[DFT (r2SCAN)] BaSiO3 in R-3m: mh* (harmonic average over directions) = 1.899 m_0
[DFT (PBEsol)] Ca2PtO4 in Pbam: calculated largest Eg near the Fermi energy = 0.989 eV, calculated highest occupied to lowest unoccupied eigenvalue gap = 0.989 eV
[DFT (LDA)] LiAgGa2Se4 in I-4, neutral Ga vacancy (site 2 of 2), 32-atom cell, from the pure elements (remark: doubtful: it includes the strain energy of another functional's geometry): energy of formation = 4.25 eV
[optB88-vdW] NaCrSe2 in R3m, As substituting for Se (site 2 of 2), 1 in 14 (remark: doubtful: it includes the strain energy of another functional's geometry): substitution energy E_sub = 1.81 eV
[DFT (r2SCAN)] NbGaO4 in I-4, molybdenum-for-niobium substitution, 1 in 4: net spin magnetization integrated over the cell = 1 Bohr magnetons
[DFT (LDA)] Y5SiSe4 in I4/m: calculated bandgap = 0.00 eV
[r²SCAN-L] PtTe in R-3m: DOS near EF (about ±0.4 eV) = 0.464 states/eV per atom
[GAM] Ni8Co3Fe(10-10) slab in P-31m, 7.4 Å film: total magnetic moment per atom = 1.15 Bohr magnetons per atom
[DFT (PBEsol)] Mg2Sn5 in P4/mbm: formation energy = -0.11 eV atom⁻¹
[BEEF-vdW] Al2HfSr3O9 in P-3m1, neutral strontium vacancy (site 2 of 2), 45-atom cell, from the pure elements (remark: doubtful: it includes the strain energy of another functional's geometry): energy of formation = 8.73 eV
[rVV10] Mo2WTaSe8 in Cm, antimony-for-molybdenum substitution (site 1 of 2), 1 in 4: DOS near EF (about ±0.4 eV) = 0.469 states/eV per atom
[hybrid DFT (HSE06)] AgLaS2O8 in P-3m1: mean atomic volume = 15.1 Å^3/atom
[HISS] Ba3IrO6 in C2/m, (010) surface, 6.0 Å film (remark: not the ground state): IP = 5.13 eV
[r²SCAN+rVV10] NiScNO in Pmmm: largest local spin magnetic moment μ_spin = 1.526 Bohr magnetons
[rVV10] TeS in C2 (remark: doubtful: it relaxed to a cell whose proportions differ from the given one's by over 8%): bulk elastic modulus = 24 GPa
[DFT (PBEsol)] BiZnPd6 in P4/mmm, neutral zinc vacancy, 32-atom cell, from the pure elements: energy of formation = 2.93 eV